Computed values

According to r2SCAN+rVV10, Zr2CSe MAX phase (space group P63/mmc) has an energy of formation of -1.42 eV/atom.
At the the study of doping limits (r2SCAN, against HSE06's band edges) level, cubic Sc2O3 shows a n-type doping limit below the conduction-band bottom of -0.29 eV and a p-type doping limit above the valence-band top of 0.75 eV.
According to DFT (r2SCAN), the zirconium molybdenum oxide Zr15MoO32 (space group P1) has a volume of 11.2 Å³/atom.
At the a learned potential (on structures that it relaxed and DFT didn't) level, MnBO3 (space group C2/c) (ion: Li, by: interstitial, directions: 1) shows a migration barrier for interstitial Li along the easiest path, by a learned potential of 0.86 eV.
According to HSEsol, the lead cadmium telluride Pb15CdTe16 (space group Im-3m) has a net moment of 0.00 μB/atom.
At the the study of a defect (r2SCAN, against HSE06's band edges) level, Ga on Si's site in AgCuHgSiSe4 (space group I-4) shows a defect's formation energy in mid-gap, under the growth that favours it of 0.56 eV.
According to r2SCAN+rVV10, the gallium aluminum antimonide Ga7AlSb8 (space group F-43m) has an elongation of the equilibrium shape of 1, a flatness of the equilibrium shape of 1, a share of the equilibrium shape on its main form of face of 68 %, a mean surface energy of the equilibrium shape of 0.722 J/m², a formation energy of a 5 nm particle of -0.047 eV per atom and a sphericity of the equilibrium shape of 0.95.
At the DFT (r2SCAN) level, the titanium nickel germanide TiNiGe (space group Pnma) shows a density of 7.23 g/cm³, an energy above competing phases of 48 meV/atom, a cohesive energy of 5.11 eV/atom and a states at Fermi level of 0.12 per eV per atom. Experimentally, it has a density of 7.11 g/cm³ (NiTiSi type, 293 K, X-ray density, X-ray diffraction).
At the r2SCAN+rVV10 level, a (106) slab of silver cadmium indium selenide AgCdInSe3 (space group I-42d) shows a surface energy of 0.51 J/m2.
According to r2SCAN+rVV10, a (112) slab of praseodymium gold antimonide PrAuSb2 (space group P4/nmm) has a work function of 4.31 eV.
According to DFT (r2SCAN), the Zr-Mn-Cu compound Zr4MnCu (space group I422) has a volume of 19.6 Å³/atom.
According to r2SCAN+D4, the zirconium telluride Zr3Te2 (space group I4/mmm) has an exfoliation energy of 19.7 meV/Å² and an exfoliation energy without the dispersion term of 8 meV/Å².
According to r2SCAN+rVV10, a (51-1) slab of Co-Ni compound Co2Ni5 (space group C2/c) has a surface energy of 2.71 J/m2.
At the DFT (r2SCAN) level, the indium tin telluride InSnTe2 (space group R-3m) shows a net moment of 0.00 μB/atom.
At the DFT (r2SCAN) level, a (001) slab of iridium telluride IrTe2 (space group C2/m) shows a surface energy of 0.65 J/m2.
At the DFT (r2SCAN) level, the manganese germanide Mn12Ge5 (space group R32) (remark: the magnetic order is undecided) shows a largest atomic moment of 3.76 μB, a magnetisation of 0.34 T, a size of the spin polarisation at Fermi level of 11 % and a lead of parallel spins over the best other order of -81 meV per magnetic atom.